Calculated properties

* reduced-density amorphous InGaZnO4 (ρ = 5.53 g cm⁻³), O atom (bonded to 4 In; 2.54 Å from the defect) at interstitial H (charge -1; as a hydroxyl; nearest metals In at 2.5 Å, Ga at 2.6 Å, In at 2.8 Å, In at 2.8 Å and Zn at 2.9 Å): r²SCAN (remark: not checked against measurements; a learned potential made the glass; it may ionize in a larger cell; metals trap two of the electrons, and in HSE06 such forms are almost never as stable as charge +1; without the cell's charged background, about 0.2 eV higher per unit of positive charge; with the core hole its sign may differ) initial-state chemical shift of the O 1s binding energy from its mean in the defect-free film -0.06 eV, O 1s binding energy shift in the initial-state approximation, relative to the same atom without the defect 0.10 eV